Simulation summary

Ba₂IrCuS₅O in Cm was studied in N12 (remark: doubtful: it includes the strain energy of another functional's geometry), where its energy relative to the composition-weighted average of Ba₂IrCuO₆ and Ba₂IrCuS₆ in their I4/m forms equals 72.92 meV per atom.